First-principles data

Within PBEsol, vanadium incorporated on the W sublattice in a sheet of WS2 (14.3% V) is found to have an E_vac − EF of 5.76 eV. the (110) AlGaN2 surface (space group P4/mmm) (4.1 Å film) was studied in HSE06@PBE, where its electron affinity equals 3.03 eV. Within optB88-vdW, the (11-20) Zn5S4Se surface (space group R3m) (7.7 Å film) (remark: doubtful: it includes the strain energy of another functional's geometry) is found to have a surface energy of 0.56 J/m2. Te incorporated on the Sb sublattice in GaInPSb (space group Pmm2) (12.5% Te) was studied in PBE, where its unit-cell parameter a equals 4.306 angstrom, its length of lattice vector b equals 4.298 angstrom, its c-axis length equals 6.129 angstrom, its mean dopant-site bond length (CN = 4) equals 2.837 angstrom and its atomic volume change ΔΩ/Ω0 equals 0.889 %.